| compound | symmetry | functional | D_calc [g/cm^3] | density of states at the Fermi energy [per eV per atom] |
|---|---|---|---|---|
| cubic potassium molybdenum oxide KMoO3 | Pm-3m, cubic | PBEsol | 5.10 | 0.21 |